DFT results

Compound & System & Method & Remark & ⁷³Ge isotropic HF parameter a [MHz] & ⁷³Ge anisotropic hf coupling A_aniso (A∥ = A_iso + 2A_aniso) [MHz] \\
\hline
germanium-I & Pt substitutional (Pt_Ge), at the measured lattice, charge -1, spin 1/2, about Cs symmetry, nucleus: Ge with 4 Ge at 2.45 to 2.49 Å, 3.85 Å from the atom with the most spin, mean of 2 alike & HSE06 & sensitive to the k-mesh; rough, as it's sensitive to the k-mesh; the isotropic part lacks core polarization & -11.8 & -1.04 \\